DFT results

C₂₀H₁₀F₈O₄ in P1̄ was studied in r2SCAN with spin–orbit coupling, where its spin-orbit-induced spin splitting in the valence band equals 0.00 meV, its k-linear spin-splitting coefficient of the valence band equals 0.00 eV Å, its energy separation of the spin-split conduction bands equals 0.00 meV and its conduction-band spin-splitting coefficient α equals 0.00 eV Å.